Calculated properties

non-crystalline germanium-antimony-selenium (45 at.% Ge, 18 at.% Sb and 37 at.% Se)
functional: r2SCAN+rVV10
remark: a learned potential made the glass
volumetric mass density: 5.134 g/cc
tensile modulus: 35.885 GPa
average coordination number: 3.143
average bond length: 2.546 angstrom
formation energy relative to the pure elements: -0.040 eV atom⁻¹

amorphous Si64Y30Ti6 oxynitride with 40% N
functional: a learned potential
volumetric mass density: 3.623 g/cc
total atom concentration: 78.153 atoms/nm³
mean coordination number (CN) of cations: 4.822